Calculated properties

formula, case, theory, remark, initial-state contribution to the O 1s binding energy shift from the average over O atoms in the defect-free film [eV], initial-state chemical shift of the O 1s XPS binding energy from the same atom's defect-free value [eV]
amorphous In-Ga-Zn oxide (In:Ga:Zn = 2:1:2), "O atom (neighbours Zn at 1.90 Å (which has 4 O), Zn at 2.05 Å (4 O), In at 2.14 Å (6 O); 2.98 Å from the defect) at an O vacancy (charge +2; the missing O was bonded to 1 In, 1 Ga and 1 Zn; nearest metals Zn at 2.3 Å, Ga at 2.7 Å, In at 3.0 Å, In at 3.1 Å and Ga at 3.4 Å)", DFT-r2SCAN, "not checked against measurements; a learned potential made the glass; without the cell's charged background, about 0.2 eV higher per unit of positive charge; with the core hole its sign may differ", -0.43, -0.47
amorphous InGaZnO_x (In/Ga/Zn molar ratio 3/1/2), "O atom (bonded to 1 In and 2 Ga; 3.11 Å from the defect) at an O vacancy (charge +2; the missing O was bonded to 1 In, 1 Ga and 2 Zn; nearest metals Zn at 2.3 Å, In at 2.7 Å, Zn at 2.7 Å, Ga at 2.9 Å and Ga at 3.3 Å)", DFT-r2SCAN, "not checked against measurements; a learned potential made the glass; without the cell's charged background, about 0.2 eV higher per unit of positive charge; with the core hole its sign may differ", 0.14, -0.13
amorphous In-Ga-Zn oxide (In:Ga:Zn = 2:1:3), "O atom (bonded to 1 In and 3 Zn; 2.58 Å from the defect) at an O vacancy holding one H (charge -1; as H on metal; the missing O was bonded to 1 In, 1 Ga and 2 Zn; nearest metals In at 1.9 Å, Ga at 1.9 Å, Zn at 2.4 Å, Zn at 2.4 Å and Zn at 3.4 Å)", DFT-r2SCAN, "not checked against measurements; a learned potential made the glass; it may ionize in a larger cell; metals trap two of the electrons, and in HSE06 such forms are almost never as stable as charge +1; without the cell's charged background, about 0.2 eV higher per unit of positive charge; with the core hole its sign may differ", -0.07, -0.05
amorphous In-Ga-Zn oxide (In:Ga:Zn = 1:3:2), "O atom (bonded to 2 Ga and 1 Zn; 2.83 Å from the defect) at interstitial H (charge -1; as H on metal; nearest metals Ga at 1.6 Å, Ga at 2.4 Å, Zn at 2.4 Å, Ga at 2.8 Å and Zn at 2.9 Å)", DFT-r2SCAN, "not checked against measurements; a learned potential made the glass; usually not the lowest form at this charge; includes a lasting rearrangement of the glass; without the cell's charged background, about 0.2 eV higher per unit of positive charge; with the core hole its sign may differ", 0.13, 0.05